First-principles data

1. cadmoselite (CdSe), nickel on the cadmium site: r²SCAN+rVV10 with HSE06 band edges ZPL of the conduction-band-to-defect transition (initial charge state +1) 1.33 eV, relaxation energy for electron capture in charge state +1 0.23 eV, average phonon energy ⟨ħω⟩ for electron trapping at a defect of charge +1 20 meV, lower-bound estimate of the Huang–Rhys parameter S for electron trapping in charge state +1 11.5, classical activation energy for non-radiative electron capture by a centre of charge +1 1.31 eV, PL peak position for radiative electron capture by the +1 charge state 1.10 eV